First-principles data

1. CuInPI (11-20) surface [R3m], film thickness 14.5 Å: DFT (PBEsol) E_vac − E_CBM 3.84 eV
2. CdHg2STe2 [P3m1], (11-20) surface, 4.5 Å film: DFT (PBE) E_vac − E_CBM 3.79 eV
3. strontium sulfide (SrS), thin film exposing the (001) face, thickness ≈ 9 Å: hybrid DFT (HSE06) E_vac − E_CBM 1.66 eV
4. NiClI [R3m], 2D sheet, 1-layer slab: PBE+D3(BJ) (remark: doubtful) E_vac − E_CBM 4.69 eV
5. In2AlAs2Sb (010) surface [Imm2], film thickness 8.7 Å: DFT (LDA) E_vac − E_CBM 4.19 eV
6. LiO4Br, S substituting for Br in a sheet, 1 in 4: DFT (PBEsol) E_vac − E_CBM 8.02 eV
7. titanium oxide (TiO2) [Pnma], (010) slab, film thickness 5.7 Å: hybrid DFT (HSE06) E_vac − E_CBM 3.89 eV [measured: TiO2 (phase not stated): electron affinity 4 eV]
8. Na3SbS4 (001) surface [I-43m], film thickness 17.8 Å: DFT (r2SCAN) E_vac − E_CBM 3.96 eV
9. Mo2S3Se [C2/m], 2D sheet, layer count 2: DFT (LDA) E_vac − E_CBM 3.99 eV
10. aluminum nitride (AlN), (11-20) slab, film thickness 9.4 Å: DFT (r2SCAN) E_vac − E_CBM 2.59 eV [measured: AlN (P63mc): electron affinity 1.9 eV]
11. platinum sulfide (PtS2) [P-3m1], 2D sheet, layer count 2: DFT (LDA) E_vac − E_CBM 4.93 eV
12. InSb3Se3Te3 [Cm], 2D sheet, 1-layer slab: r²SCAN+D4 (remark: doubtful) E_vac − E_CBM 4.83 eV
13. Sb4Se3Te3, sheet: PBE0@PBE E_vac − E_CBM 4.39 eV
14. sodium tantalum nitride (NaTaN2) [R-3m], (11-20) slab, film thickness 6.2 Å: HSE06@PBE E_vac − E_CBM 1.94 eV
15. gamma-SnF2 [P41212], (001) surface, 8.2 Å film: DFT (r2SCAN) E_vac − E_CBM 2.12 eV
16. Cd3S2Se (11-20) surface [P3m1], film thickness 8.5 Å: hybrid DFT (HSE06) E_vac − E_CBM 4.02 eV
17. BiSbSe3 [R3m], 2D sheet, 1-layer slab: r²SCAN+D3(BJ) (remark: doubtful) E_vac − E_CBM 4.87 eV
18. GaAl2PAs2 (010) surface [Imm2], film thickness 6.0 Å: DFT (PBE) E_vac − E_CBM 4.86 eV
19. Hg2SiO4 [Fddd], 2D sheet, layer count 2: PBE+D3 E_vac − E_CBM 3.96 eV
20. InGaPSb (11-20) surface [R3m], film thickness 6.4 Å: PBE+D3 E_vac − E_CBM 4.69 eV
21. SnGe2N4 (010) surface [P21/m], film thickness 8.0 Å: SCAN E_vac − E_CBM 5.58 eV
22. KO3Cl phase II (11-20) surface [R3m], film thickness 8.6 Å: DFT (PBE) E_vac − E_CBM 1.10 eV
23. SnSi3S4Se4, 2D sheet: HSE06@PBE (remark: doubtful) E_vac − E_CBM 5.58 eV
24. In3AsSb2 [I-4m2], (100) surface, 6.8 Å film: DFT (PBEsol) E_vac − E_CBM 4.51 eV
25. GaAlP2 [P3m1], (11-20) surface, 9.6 Å film: optB88-vdW E_vac − E_CBM 3.96 eV
26. m-HfO2 (001) surface, film thickness 7.9 Å: DFT (r2SCAN) (remark: doubtful: a label or description may not fit the structure that was computed) E_vac − E_CBM 2.77 eV [measured: HfO2 (phase not stated): electron affinity 2.7 eV]
27. Ga2SeS [P3m1], 2D sheet, layer count 3: revPBE+D3 (remark: doubtful) E_vac − E_CBM 4.14 eV
28. SnSeS (110) surface [Imma], film thickness 10.6 Å: DFT (PBEsol) E_vac − E_CBM 5.30 eV
29. Cs3BrI2 [Cmmm], (100) surface, 12.6 Å film: PBE+D3(BJ) E_vac − E_CBM 0.86 eV
30. titanium niobium oxide (TiNbO4) [P21/c], (001) slab, film thickness 5.1 Å: DFT (PBE) E_vac − E_CBM 4.24 eV
31. Ti2N2ClBr [Pmm2], 2D sheet, 1-layer slab: PBE+D3(BJ) (remark: doubtful) E_vac − E_CBM 5.53 eV
32. Sb4SSe2Te3 [Cm], sheet, 1 layer: PBE+D3 (remark: doubtful) E_vac − E_CBM 4.39 eV